[DFT-PBEsol] SOD-ZnO: optical absorption threshold at 10 per micron = 2.957 eV, optical reflectivity at a wavelength of 589 nm = 11.44 %, refractive index at a wavelength of 589 nm = 1.961, k (589 nm) = 0.301, refractive index at a wavelength of 193 nm = 1.891, k (193 nm) = 0.414 [expt.: ZnO (zincite, P63mc): refractive index 2]